Simulation summary

At the PET-OMat-S (machine-learned potential) level, ordered Zr2.5Ti0.5Pd5 (space group I4mm) shows a shear modulus (Hill average) of 30.19 GPa, a Young's modulus (Hill average) of 84.59 GPa, a highest zone-centre vibration of the computed cell of 216.3 cm⁻¹, a Poisson's ratio (Hill average) of 0.401, a longitudinal speed of sound in a polycrystal of 4.435 km/s and a transverse speed of sound in a polycrystal of 1.802 km/s.